DFT results

monoclinic Bi2Si2O7 (space group C2/m), In(Si) defect, 1 of 6 replaced
functional: DFT (r2SCAN)
a-axis lattice constant: 7.149 angstrom
lattice constant b: 9.248 angstrom
cell parameter along the c axis: 4.842 angstrom
mean dopant–neighbour distance over the 4 closest atoms: 2.013 angstrom
volume change per atom: 3.027 %

Cu6GaO8 (space group I4/mmm)
functional: DFT (r2SCAN)
a-axis lattice constant: 6.361 angstrom
cell parameter along the c axis: 8.993 angstrom

monoclinic Co3Zr2Si5 (space group C2/c), Ge(Si) defect (site 1 of 3), 1 of 20 replaced
functional: DFT (r2SCAN)
a-axis lattice constant: 12.01 angstrom
lattice constant b: 9.327 angstrom
cell parameter along the c axis: 5.477 angstrom
mean dopant–neighbour distance over the 4 closest atoms: 2.300 angstrom
volume change per atom: 0.500 %

tetragonal AuPt9Rh2 (space group P4/mmm), Co(Rh) defect, 1 of 4 replaced
functional: DFT (r2SCAN)
a-axis lattice constant: 3.924 angstrom
cell parameter along the c axis: 11.85 angstrom
mean dopant–neighbour distance over the 12 closest atoms: 2.748 angstrom
volume change per atom: -0.365 %

DyAu2In (space group Fm-3m), Lu substituting for Dy, 1 in 8
functional: DFT (PBEsol)
a-axis lattice constant: 6.888 angstrom
mean dopant–neighbour distance over the 8 closest atoms: 2.917 angstrom
volume change per atom: -0.361 %

hexagonal AlMgB4 (space group P6/mmm), Sn(Mg) defect, 1 of 4 replaced
functional: DFT (r2SCAN)
a-axis lattice constant: 3.042 angstrom
cell parameter along the c axis: 6.884 angstrom
mean dopant–neighbour distance over the 12 closest atoms: 2.593 angstrom
volume change per atom: 3.601 %

L12 AlPt3, Sn(Pt) defect, 1 of 24 replaced
functional: DFT (r2SCAN)
a-axis lattice constant: 3.905 angstrom
mean dopant–neighbour distance over the 12 closest atoms: 2.803 angstrom
volume change per atom: 1.202 %

rhombohedral Pt3Te8 (space group R-3)
functional: DFT (r2SCAN)
a-axis lattice constant: 9.473 angstrom
cell parameter along the c axis: 11.08 angstrom

monoclinic SnPb4S4Se (space group C2), Sb(Sn) defect, 1 of 5 replaced
functional: DFT (r2SCAN)
a-axis lattice constant: 7.398 angstrom
lattice constant b: 21.14 angstrom
cell parameter along the c axis: 4.276 angstrom
mean dopant–neighbour distance over the 6 closest atoms: 2.860 angstrom

rhombohedral Bi3La8Te4Se (space group R-3m), I(Te) defect (site 2 of 2), 1 of 8 replaced
functional: DFT (r2SCAN)
a-axis lattice constant: 9.219 angstrom
cell parameter along the c axis: 22.55 angstrom
mean dopant–neighbour distance over the 6 closest atoms: 3.325 angstrom
volume change per atom: 0.118 %

Co2FeSi (space group Fm-3m), Sn substituting for Si, 1 in 8
functional: DFT (r2SCAN)
a-axis lattice constant: 5.649 angstrom
mean dopant–neighbour distance over the 8 closest atoms: 2.534 angstrom
volume change per atom: 2.665 %

Ca3SiO5 (space group P63mc)
functional: hybrid DFT (HSE06)
a-axis lattice constant: 7.191 angstrom
cell parameter along the c axis: 5.495 angstrom

tetragonal Zn4Ru (space group I4/m), Cd(Zn) defect, 1 of 20 replaced
functional: DFT (r2SCAN)
a-axis lattice constant: 6.334 angstrom
cell parameter along the c axis: 3.464 angstrom
mean dopant–neighbour distance over the 12 closest atoms: 2.770 angstrom
volume change per atom: 1.984 %

monoclinic ZnBa2As2 (space group C2/c), Ga(Zn) defect, 1 of 6 replaced
functional: DFT (PBEsol)
a-axis lattice constant: 9.430 angstrom
lattice constant b: 13.33 angstrom
cell parameter along the c axis: 6.517 angstrom
mean dopant–neighbour distance over the 4 closest atoms: 2.565 angstrom
volume change per atom: -0.016 %

tetragonal BiSnAg (space group I4mm)
functional: DFT (r2SCAN)
a-axis lattice constant: 3.360 angstrom
cell parameter along the c axis: 13.52 angstrom
volumetric mass density: 9.472 g cm⁻³
mean nearest-neighbour distance: 3.063 angstrom
shortest nearest-neighbor distance: 3.019 angstrom

tetragonal ZnPtSr (space group P4/nmm)
functional: DFT (r2SCAN)
a-axis lattice constant: 4.375 angstrom
cell parameter along the c axis: 7.160 angstrom

rhombohedral TaLa6O12 (space group R-3)
functional: DFT (r2SCAN)
a-axis lattice constant: 10.34 angstrom
cell parameter along the c axis: 9.917 angstrom

hexagonal ScTe (space group P6_3/mmc), Sb(Sc) defect, 1 of 16 replaced
functional: DFT (r2SCAN)
a-axis lattice constant: 4.170 angstrom
cell parameter along the c axis: 13.85 angstrom
mean dopant–neighbour distance over the 6 closest atoms: 3.081 angstrom
volume change per atom: 2.684 %

cubic ZrLa7 (space group Fm-3m), Lu(La) defect (next to 12 La), 1 of 28 replaced
functional: DFT (r2SCAN)
a-axis lattice constant: 10.31 angstrom
mean dopant–neighbour distance over the 12 closest atoms: 3.623 angstrom
volume change per atom: -0.404 %

Ca3BPO3 (space group P63/mmc), Ge substituting for B, 1 in 6
functional: DFT (r2SCAN)
a-axis lattice constant: 5.105 angstrom
cell parameter along the c axis: 11.82 angstrom
mean dopant–neighbour distance over the 3 closest atoms: 1.778 angstrom
volume change per atom: 1.698 %

monoclinic ZnCaF5 (space group C2/c)
functional: DFT (r2SCAN)
a-axis lattice constant: 8.970 angstrom
lattice constant b: 6.369 angstrom
cell parameter along the c axis: 7.718 angstrom

tetragonal Pt3RuLa2P4 (space group P-4m2)
functional: DFT (r2SCAN)
a-axis lattice constant: 4.252 angstrom
cell parameter along the c axis: 9.747 angstrom

Ti4Ru3Cu (space group Pmmm), Hf substituting for Ti (next to 4 Cu and 4 Ru), 1 in 16
functional: DFT (r2SCAN)
a-axis lattice constant: 3.077 angstrom
lattice constant b: 4.340 angstrom
cell parameter along the c axis: 8.706 angstrom
mean dopant–neighbour distance over the 8 closest atoms: 2.725 angstrom
volume change per atom: 1.122 %

rhombohedral ScY3O6 (space group R-3), Mo(Y) defect, 1 of 12 replaced
functional: hybrid DFT (HSE06)
a-axis lattice constant: 9.370 angstrom
cell parameter along the c axis: 10.91 angstrom
mean dopant–neighbour distance over the 6 closest atoms: 2.185 angstrom
volume change per atom: -1.270 %